First-principles data

Calculations on Br at the Σ5 (210)[001] symmetric tilt grain boundary in bcc Mo (most stable site, one solute atom per 0.89 nm²) with r2SCAN yield a shortest Br-Mo distance from the solute of 2.53 Å, a Bader charge of the Br solute of -0.75 e and a Voronoi volume of the Br solute of 17.0 Å³.